Computed values

r2SCAN run on tetragonal Co9WNb2 in P4/mmm, No. 123 finished: resistivity times mean free path along worst axis = 23.1 ×10⁻¹⁶ Ω m², spin polarisation of current = -25 %
r2SCAN run on orthorhombic Al5Ir3Y2 in Cmc21, No. 36 finished: resistivity times mean free path along worst axis = 50.5 ×10⁻¹⁶ Ω m²
r2SCAN run on Sc2Co3Si in P63/mmc finished: resistivity times mean free path along worst axis = 37.9 ×10⁻¹⁶ Ω m²
r2SCAN run on hexagonal RuZr6As2 in P-62m, No. 189 finished: resistivity times mean free path along worst axis = 21.7 ×10⁻¹⁶ Ω m²